First-principles data

r²SCAN gives Fe substituting for B (Fe_B) in cubic BAs (in its lowest form at each charge) (remark: not checked against measurements) a minimum eigenvalue of the elastic dipole tensor P(q = -1), electron chemical potential at the VBM (positive for a defect that expands the host) of 11.5 eV, an intermediate principal value of the elastic dipole tensor (positive = expansive) for charge state -1, Fermi level at the VBM of 11.5 eV and a largest elastic dipole eigenvalue at charge -1, Fermi energy at the valence-band maximum (positive if the lattice expands) of 14.2 eV.

HSE06 predicts that C_O with added H near the a-Al₂O₃/a-InGa₃Zn₂O₈ interface (1.8 Å into the amorphous InGa3Zn2O8 from interface 1) (remark: one site in one model; one charge is only metastable; the glass itself may hold the carrier; the passivant doesn't stay bonded at the defect; includes a wider rearrangement of the stack; an unsure charge correction; this method missed its lab check) has a (+7/+5) charge transition level above the VBM of amorphous InGa₃Zn₂O₈ of 3.61 eV and a (+7/-1) charge transition level above the VBM of amorphous InGa₃Zn₂O₈ of 3.11 eV.

HSE06 on r2SCAN geometries predicts that a Zn atom (bonded to 4 O; 3.32 Å from the defect) at an O vacancy (charge +2; the missing O was bonded to 3 In and 1 Zn; nearest metals In at 2.3 Å, In at 2.3 Å, In at 2.4 Å, Zn at 2.8 Å and Zn at 3.3 Å) in a-In–Ga–Zn–O with cation ratio In:Ga:Zn = 2:1:3 (remark: such values missed their lab check; a learned potential made the glass) has a ⁶⁷Zn NMR quadrupolar coupling parameter C_Q of 29.4 MHz.

RPBE gives boundary diffusion of Hf in hcp Ru along the (112̄1)[11̄00] symmetric tilt boundary (remark: the same calculation in r2SCAN missed its lab check) an energy penalty for substitutional occupancy by Hf relative to its most stable state there of 0.00 eV and an energy of the Hf–vacancy complex on Ru sites above the most stable Hf configuration there of 1.29 eV.

LAK on r2SCAN geometries predicts that a Ga atom (bonded to 4 O; to 5 O without the defect; 3.82 Å from the defect) at an O vacancy (charge 0; the missing O was bonded to 1 In, 1 Ga and 2 Zn; nearest metals Ga at 1.3 Å, Zn at 1.8 Å, Zn at 1.9 Å, In at 2.4 Å and In at 3.3 Å) in a-In–Ga–Zn–O with cation ratio In:Ga:Zn = 2:3:1 (remark: such values missed their lab check; a learned potential made the glass) has a ⁷¹Ga quadrupole coupling C_Q (eQV_zz/h) of -5.2 MHz.

RPBE gives silicon diffusion along the Σ9 (114)[11̄0] symmetric tilt grain boundary in bcc Mo (remark: the same calculation in r2SCAN missed its lab check; may depend on the cell's width) an activation energy for migration of the Si interstitial or interstitialcy along [221̄] of 2.89 eV.

PBE0-D3(BJ)//ωB97X-D3(BJ) predicts that the gas-phase silylation Cu(dmap)2 + SiH2Cl2 → Cu(SiHCl2)(dmap) + Hdmap (Hdmap: 1-dimethylamino-2-propanol, dmap: 1-dimethylamino-2-propoxide) (remark: not checked against measurements) has a reaction enthalpy ΔHr (298 K) of 73.1 kJ/mol.

PBEsol gives P21/c Hf₀.₅Zr₀.₅O₂ with 3.12% of the cations replaced by Zn and 3.12% by W (stress-free, one quasi-random Hf15Zr15ZnWO64 cell) (remark: not checked against measurements) an energy relative to the polar o-phase (Pca2_1) of -52.1 meV per formula unit.

ωB97X-D3(BJ) predicts that gaseous Co(NH2)2Cl2 (remark: a ground state's spin is unsure) has a dipole moment of 7.32 D.

PBEsol predicts that the band of the Si-C stretch of CH3 bonded to Si (mixed with the wag of SiH2 bonded to C and Si; one mode per cell) at the reacting site after the step SiH3CH3(g) → SiH2CH3* + H* (at the two atoms of one dimer (bare Si and bare Si)) on clean Si₀.₂₅Ge₀.₇₅(001)(2×1) (2.5 nm² cell) (remark: not checked against measurements; the product may have lower forms; rough, from few k-points) has an absolute IR intensity A per cell (E ∥ surface, both directions summed) of 15 km/mol.

rev-vdW-DF2 gives an ordered monolayer of the sulfonic acid C12H26O3S (R-SO3H → RSO3* + H*, R = dodecyl, H* on a surface anion) on clean MgO(100) surface (remark: not checked against measurements; a small difference, which magnifies errors) a reaction energy ΔEr per molecule inserted into the monolayer (from 3.25 to 3.79 molecules/nm², negative if downhill) of -1.1 eV and a reaction energy ΔEr per molecule inserted into the monolayer (from 3.79 to 4.55 molecules/nm², negative if downhill) of -4.2 eV.

r2SCAN+rVV10 predicts that the reaction O-H* + Ti(NMe2)4 → O-Ti(NMe2)3* + HNMe2 (first ligand exchange) on GaAs(110), with one OH on each top Ga and one H on each top As (1.35 nm² cell) has a zero-point correction to Ea from the adsorbed state of -0.07 eV, a ZPE correction to the transition state energy, referenced to the separated reactants of -0.02 eV, a ΔZPE_ads before reaction of 0.06 eV and a ZPE(separated products) − ZPE(separated reactants) of 0.05 eV.